Simulation summary

According to GW (G0W0@PBE), SnSiO4 (Cmmm) (-0.5% biaxial strain parallel to (001)) has a calculated minimum direct band gap of 4.288 eV.
According to MACE-MPA-0 (machine-learned potential), NaBaTiBiO6 (F-43m) (remark: without LO-TO splitting) has a top zone-centre optical mode of 708 cm^-1.